Computed values

Formula & Symmetry & Case & Method & Remark & Spectral width of the emission at T = 0 K (e⁻ capture, initial q = -1) [eV] \\
\hline
monoclinic HfO$_2$ & P2$_1$/c, no. 14 & point defect $\mathrm{Pd_{Hf}}$, total spin moment of 1 μB in the -1 charge state and 0 μB in the -2 charge state, with a metastable structure in the -1 charge state & r2SCAN & a lower electronic state was found; such values missed their lab check & 0.51 \\